At the HSE06 level, a (001)-oriented surface of Pd8GaGe2 in Immm, no. 71 (11.6-Å-thick slab) shows a workfunction of 4.81 eV.